DFT results

SrTiRuO$_{6}$ (P2), Ru-99 Moessbauer spectrometry by r2SCAN -> average isomer shift relative to Ru metal 0.29 mm/s
Hf$_{2}$Ru$_{3}$Ga (P4/mmm), Ru-99 Moessbauer spectrometry by r2SCAN -> average isomer shift relative to Ru metal -0.28 mm/s
Nb13Ru3 (Amm2), 99Ru Mössbauer spectrum by r2SCAN -> average isomer shift relative to Ru metal 0.01 mm/s
Rb$_{8}$Ru$_{3}$O$_{8}$ (C2/m), Ru-99 Moessbauer spectrometry by r2SCAN+rVV10 -> average isomer shift relative to Ru metal 0.37 mm/s
Mg2Ru5SiB2 (P4/mbm), 99Ru Mössbauer spectrum by r2SCAN -> average isomer shift relative to Ru metal -0.30 mm/s
Zr$_{2}$Ru$_{5}$B$_{2}$P (P4/mbm), Ru-99 Moessbauer spectrometry by r2SCAN -> average isomer shift relative to Ru metal -0.28 mm/s
BiAm$_{3}$Ru$_{4}$O$_{14}$ (R$\bar{3}$m), Ru-99 Moessbauer spectrometry by r2SCAN -> average isomer shift relative to Ru metal -0.33 mm/s
Ru2Zn3Sn2 (Pnma), 99Ru Mössbauer spectrum by r2SCAN -> average isomer shift relative to Ru metal -0.61 mm/s
Ta6Ru5Pd (Immm), 99Ru Mössbauer spectrum by r2SCAN -> average isomer shift relative to Ru metal 0.04 mm/s
YNb$_{2}$Ru$_{5}$B$_{2}$ (Cmmm), Ru-99 Moessbauer spectrometry by r2SCAN -> average isomer shift relative to Ru metal -0.13 mm/s
Ru$_{3}$Rh$_{5}$ (Pmm2), Ru-99 Moessbauer spectrometry by r2SCAN -> average isomer shift relative to Ru metal -0.01 mm/s
WRu$_{3}$Ga$_{2}$ (P4/mmm), Ru-99 Moessbauer spectrometry by r2SCAN -> average isomer shift relative to Ru metal -0.39 mm/s
Hf$_{3}$Ru$_{4}$Ge (Pmmm), Ru-99 Moessbauer spectrometry by r2SCAN -> average isomer shift relative to Ru metal -0.29 mm/s
YBi$_{3}$Ru$_{4}$O$_{14}$ (R$\bar{3}$m), Ru-99 Moessbauer spectrometry by r2SCAN -> average isomer shift relative to Ru metal -0.30 mm/s
Nb5Ru10ZnB4 (P4/m), 99Ru Mössbauer spectrum by r2SCAN -> average isomer shift relative to Ru metal -0.15 mm/s
MgNb$_{5}$Ru$_{6}$ (Immm), Ru-99 Moessbauer spectrometry by r2SCAN -> average isomer shift relative to Ru metal -0.03 mm/s